Crystal & System & Functional & Remark & Mean Cl-Rh ICOHP (added Cl bonded to 2 Rh) [eV] & Mean Cl-Rh bond order ICOBI (added Cl bonded to 2 Rh) \\
\hline
initially bare Rh(100), after adsorbing 10.5 Cl per nm² & 1.15 nm² cell & r2SCAN+rVV10 & from a provisional projection; its electronic state is in doubt; r2SCAN+rVV10's magnetism here may be an artefact & -2.13 & 0.31 \\